Calculated properties

[r2SCAN] Sr3Mg2CdZn3Sb6 in No. 8: volume = 29 Å³ per atom
[r²SCAN+rVV10] Cs2AuH2I in No. 123, (101) facet: E_surf = 0.3 J m-2